HSE06 predicts that the Mg–N complex (Mg_In–N_O) in bixbyite In2O3 (charge +1, spin 1/2, on the In site with 6 O at a mean 2.19 Å, about C1 symmetry, nucleus: In with 5 O at 2.08 to 2.20 Å, 3.06 Å from the atom with the most spin) (remark: the isotropic part lacks core polarization) has a smallest-magnitude principal value of the ¹¹⁵In hyperfine tensor of -19.6 MHz, an intermediate-magnitude principal value of the ¹¹⁵In hyperfine tensor of -23.4 MHz and a largest-magnitude principal value of the ¹¹⁵In hyperfine tensor of -24.0 MHz. HSE06 predicts that C on P's site next to C on P's site in zinc-blende InP in F-43m (charge +1, spin 1/2, about Cs symmetry, nucleus: In with 3 P at 2.56 to 2.63 Å and 1 In at 3.08 Å, 4.02 Å from the atom with the most spin) (remark: this charge is never the stable one; the isotropic part lacks core polarization) has a smallest-magnitude principal value of the ¹¹⁵In hyperfine tensor of 432 MHz, an intermediate-magnitude principal value of the ¹¹⁵In hyperfine tensor of 436 MHz and a largest-magnitude principal value of the ¹¹⁵In hyperfine tensor of 512 MHz.